compound, space group, system, functional, remark, result
2H-AlN, -, "Ca on the Al site adjacent to the H interstitial, total magnetization (μB): 1 for q = +1, 0 for q = 0", DFT-r2SCAN, "from an extrapolated curve; such barriers missed their lab check, and real ones can be far lower", Marcus barrier for hole capture in charge state 0 0.12 eV
β-Si3N4, P63/m, "Mg on Si's site next to Si on N's site, on the N site with 3 Si neighbours at a mean 1.74 Å, net spin 1 μB at charge +2 and 0 μB at charge +1, in a metastable form at charge +1", DFT-r2SCAN, "it has rearranged away from the named sites; a lower electronic state was found; other motions may carry the capture; such barriers missed their lab check, and real ones can be far lower", Marcus barrier for electron capture in charge state +2 0.59 eV